Calculated properties

* CdIrTeO6 (P-31c, #163): r2SCAN V/N 12.6 Å^3/atom
* CoNi2ZnN (P4/mmm, #123): r2SCAN net magnetization 0.35 μB per atom
* VFeZn (I4mm, #107): r2SCAN average V Bader charge 0.82 e, average Fe Bader charge -0.40 e, average Zn Bader charge -0.42 e
* Na2As2Se5 (C2/m, #12): HSE06 calculated direct gap E_g^dir 0.67 eV, calculated SOC-corrected band gap 0.59 eV